{"formula": "the gas-phase dissociative ionization e⁻ + tBuCOOH → CH3C(CH2)(CH3)C(O)OH⁺ (rearranged) + H + 2 e⁻", "case": "parent molecule: pivalic acid", "xc": "B2GP-PLYP-D3(BJ)//ωB97X-D3(BJ)", "remark": "this method's mean absolute error is over its lab check's limit", "thermochemical reaction threshold ΔE(0 K) [eV]": 10.98}
{"formula": "gas-phase dissociative electron attachment e⁻ + TiCl(NMe2)2 → TiCl(NMe2)⁻ + NMe2", "xc": "ωB97M-V//ωB97X-D3(BJ)", "remark": "not checked against measurements; a ground state's spin is unsure", "thermochemical reaction threshold ΔE(0 K) [eV]": 2.67}
{"formula": "the gas-phase dissociative ionization e⁻ + HfCl(OH)2 → Hf(OH)2 + Cl⁺ + 2 e⁻", "xc": "r²SCAN-D4//ωB97X-D3(BJ)", "remark": "not checked against measurements", "thermochemical reaction threshold ΔE(0 K) [eV]": 18.68}
{"formula": "dissociative electron capture by gaseous SiF2Cl to give SiFCl⁻ and atomic fluorine", "xc": "PBE0-D3(BJ)//ωB97X-D3(BJ)", "remark": "not checked against measurements", "thermochemical reaction threshold ΔE(0 K) [eV]": 3.69}
{"formula": "dissociative electron attachment to gas-phase TaFCl2 yielding Cl⁻ and TaFCl", "xc": "B2GP-PLYP-D3(BJ)//ωB97X-D3(BJ)", "remark": "not checked against measurements; a ground state's spin is unsure", "thermochemical reaction threshold ΔE(0 K) [eV]": 1.40}
{"formula": "the gas-phase dissociative electron attachment e⁻ + SiHBr3 → SiBr3 + H⁻", "xc": "B2GP-PLYP-D3(BJ)//ωB97X-D3(BJ)", "remark": "not checked against measurements", "thermochemical reaction threshold ΔE(0 K) [eV]": 3.12}
{"formula": "gas-phase electron-impact dissociative ionization e + HCOOH → HOCO⁺ + H + 2e", "case": "parent molecule: formic acid", "xc": "r²SCAN-D4//ωB97X-D3(BJ)", "thermochemical reaction threshold ΔE(0 K) [eV]": 12.19}
{"formula": "dissociative ionization of gaseous WH3 by electron impact to give rearranged WH2⁺, neutral H and 2 outgoing electrons", "xc": "r²SCAN-D4//ωB97X-D3(BJ)", "remark": "not checked against measurements", "thermochemical reaction threshold ΔE(0 K) [eV]": 11.31}
{"formula": "the gas-phase dissociative electron attachment e⁻ + MgCp(NCO) → Mg(NCO) + Cp⁻", "xc": "PBE0-D3(BJ)//ωB97X-D3(BJ)", "remark": "not checked against measurements", "thermochemical reaction threshold ΔE(0 K) [eV]": 1.75}
{"formula": "ion-pair process e⁻ + RhCl(CO)3 → [RhCl(CO)2]⁻ + [CO]⁺ + e⁻ (gas phase)", "xc": "ωB97M-V//ωB97X-D3(BJ)", "remark": "not checked against measurements", "thermochemical reaction threshold ΔE(0 K) [eV]": 13.33}
{"formula": "reaction AlF3(CO)(g) + e⁻ → AlF3⁺(g) + CO(g) + 2e⁻", "xc": "PBE0-D3(BJ)//ωB97X-D3(BJ)", "remark": "not checked against measurements", "thermochemical reaction threshold ΔE(0 K) [eV]": 14.61}
{"formula": "gas-phase dissociative electron attachment e⁻ + IrMe(CO) → Ir(CO) + CH3⁻", "xc": "PBE0-D3(BJ)//ωB97X-D3(BJ)", "remark": "not checked against measurements", "thermochemical reaction threshold ΔE(0 K) [eV]": 2.45}